Computed values

GaSn2Bi(100) (space group I-42d) | r²SCAN+rVV10 | surface energy: 0.65 J/m²
Na2PoO4 (space group Pbcn) | r²SCAN | volume: 14.1 Å³ per atom
Sr3SbI3 (space group I4132) | r²SCAN | density: 4.20 g/cm³ | energy above competing phases: -16 meV/atom | cohesive energy: 3.45 eV/atom
tricadmium silicate (space group P4/nmm) | r²SCAN | computed least direct gap: 1.56 eV
CuPN2 (space group I-42d) | DD-r²SCANH with spin-orbit coupling | excess of the least direct gap over the band gap by DD-r2SCANH: 0.28 eV
LiAl5Sb4Te2(230) (space group C2) | r²SCAN+rVV10 (remark: may be polar) | surface energy: 0.68 J/m²
BiSc5Te4(103) (space group Immm) | r²SCAN+rVV10 | surface energy: 0.69 J/m²
dicopper oxide(010) (space group Cccm) | r²SCAN+U+rVV10 (remark: may be polar) | surface energy: 0.94 J/m²